Computed values

substrate-free ultrathin film of anatase-type TiO$_2$ (parent space group I41/amd, (101) orientation, 6 cation layers), 2×1, no adsorbates, 2 Ga_Ti + 1 V_O / 39 Å², dopants in the outermost cation layer by r2SCAN+rVV10 (remark: this method missed its lab check) → segregation energy of Ga from the film's middle, negative if favorable -0.358 eV per Ga